Calculated properties

amorphous InGaZnO$_4$, Ga atom (with a share of the trapped electrons; neighbours O at 1.94, 1.95 and 1.97 Å; nearest metal Zn at 2.44 Å; 1.47 Å from the defect) at an O vacancy holding one H (charge -1; as H on metal; the missing O was bonded to 3 In and 1 Ga; nearest metals Ga at 1.5 Å, Zn at 1.9 Å, Ga at 2.2 Å, Zn at 3.2 Å and Ga at 3.3 Å) by r²SCAN (remark: not checked against measurements; a learned potential made the glass; metals trap two of the electrons, and in HSE06 such forms are almost never as stable as charge +1; without the cell's charged background, about 0.2 eV higher per unit of positive charge; with the core hole its sign may differ) => initial-state chemical shift of the Ga 1s binding energy from its mean in the defect-free film 0.24 eV, initial-state gallium 1s core-electron binding energy minus that of the same atom without the defect -0.08 eV